Calculated properties

crystal & symmetry & case & theory & remark & lowest resonant phonon-scattering frequency (sharp or broad, from the scattering phase shifts) [THz] \\
\hline
wurtzite gallium(III) nitride & P63mc, No. 186 & point defect Y_Ga, neutral charge state & PBEsol (partly with r2SCAN force constants) + T-matrix & not checked against measurements; from a small supercell, whose images affect the defect strongly & 3.1 \\
3C-SiC & F-43m & Ir on Si's site, charge +1 & PBEsol (partly with r2SCAN force constants) + T-matrix & not checked against measurements; the defect's scattering is probably a little low; a charged defect's resonance can depend on the cell's size; from a small supercell, whose images affect the defect strongly & 3.3 \\
wurtzite zinc(II) oxide & - & point defect Zr_Zn, q = +2 & r2SCAN + T-matrix & not checked against measurements; the defect's scattering is probably a little low; a charged defect's resonance can depend on the cell's size; the change in the bonds probably reaches beyond the atoms calculated & 1.5 \\
cubic boron nitride & - & point defect H_i, q = +1 & HSE06 (partly with r2SCAN force constants) + T-matrix & not checked against measurements; the defect's scattering is probably a little low; a charged defect's resonance can depend on the cell's size; from a small supercell, whose images affect the defect strongly; rough, as an atom is too loosely held to be harmonic & 8.3 \\
wurtzite beryllia & P63mc, No. 186 & point defect N_O, q = -1 & PBEsol (partly with r2SCAN force constants) + T-matrix & not checked against measurements; the defect's scattering is probably a little low; a charged defect's resonance can depend on the cell's size; the change in the bonds probably reaches beyond the atoms calculated & 18 \\
monoclinic hafnium dioxide & - & point defect P_i, q = +3 & HSE06 (partly with r2SCAN force constants) + T-matrix & not checked against measurements; the defect's scattering is probably a little low; a charged defect's resonance can depend on the cell's size; the host's anharmonic force constants fit less well than usual & 4.5 \\
alpha-gallia & - & point defect B_Ga, q = +4, with off-site relaxation of the boron atom & r2SCAN + T-matrix & not checked against measurements; the defect's scattering is probably a little low; a charged defect's resonance can depend on the cell's size; rough, as an atom is too loosely held to be harmonic & 1.4 \\
zincblende gallium(III) arsenide & - & point defect Er_Ga, neutral charge state & HSE06 (partly with r2SCAN force constants) + T-matrix & not checked against measurements; from a small supercell, whose images affect the defect strongly & 1.4 \\
zincblende Ge0.5Si0.5 & F-43m, No. 216 & point defect P_Ge, ordered structure, +1 charge state & HSE06 (partly with r2SCAN force constants) + T-matrix & not checked against measurements; the real, disordered material conducts heat much less well & 4.8 \\
cubic zinc telluride & - & point defect Ge_Zn, neutral charge state & PBEsol (partly with r2SCAN force constants) + T-matrix & not checked against measurements; from a small supercell, whose images affect the defect strongly & 0.92 \\
zincblende boron phosphide & F-43m, No. 216 & point defect Mo_B, q = -1 & HSE06 (partly with r2SCAN force constants) + T-matrix & not checked against measurements; from a small supercell, whose images affect the defect strongly & 3.9 \\
wurtzite aluminum nitride & P63mc, No. 186 & point defect Ni_Al, defect charge -2, spin magnetic moment 1 μ_B & PBEsol (partly with r2SCAN force constants) + T-matrix & not checked against measurements; the defect's scattering is probably a little low; a charged defect's resonance can depend on the cell's size; leaves out scattering by the defect's spin or reorientation; sensitive to a small gap between the defect's levels & 2.8 \\
cubic boron arsenide & F-43m, No. 216 & point defect P_B, neutral charge state & PBEsol (partly with r2SCAN force constants) + T-matrix & not checked against measurements; rough, as its electronic state depends on the k-points; the force constants are rough & 2.3 \\
diamond (carbon) & - & point defect Fe_C, neutral charge state & r2SCAN + T-matrix & not checked against measurements & 8.9 \\
rutile stannic oxide & - & point defect Fe_Sn, q = -1, 5 unpaired spins & r2SCAN + T-matrix & not checked against measurements; the defect's scattering is probably a little low; a charged defect's resonance can depend on the cell's size; leaves out scattering by the defect's spin or reorientation & 4.1 \\
diamond cubic silicon & - & point defect Cr_i, q = +1, 5 unpaired spins & r2SCAN + T-matrix & not checked against measurements; leaves out scattering by the defect's spin or reorientation & 6.8 \\
zinc-blende InAs & F-43m & interstitial Zn, charge +2 & r2SCAN + T-matrix & not checked against measurements; the defect's scattering is probably a little low; a charged defect's resonance can depend on the cell's size; the host's gap nearly or wholly closes in this functional & 2.4 \\